Calculated properties

orthorhombic perovskite potassium metaniobate, neutral Nb-on-K antisite (Nb<sub>K</sub>), 30-atom supercell, referenced to the pure elements; r²SCAN; defect formation energy 3.4 eV
tetragonal BaZn<sub>2</sub>Sb<sub>2</sub> in I4/mmm, Te substitutional on Sb (Te<sub>Sb</sub>), 1 in every 10 substituted; WC; average DOS within approximately ±0.4 eV of the Fermi level 0.148 states/eV per atom